Simulation summary

Within PET-MAD-S 1.6+D3(BJ) (machine-learned potential), Mg2ZnS2Se (space group Cmc21) is found to have a G_VRH of 22.10 GPa, an E_VRH of 59.23 GPa, a Hill-averaged Poisson ratio of 0.340, a v_L (polycrystal) of 5.355 km/s, a S-wave velocity of the polycrystalline material of 2.638 km/s and a Debye temperature derived from elastic moduli of 312.8 K.
Within DFT (LDA), a (001) slab of TiMnO4 (space group P2/c) (7.3 Å thin film) (remark: not the ground state) is found to have a CBM depth below vacuum of 6.29 eV.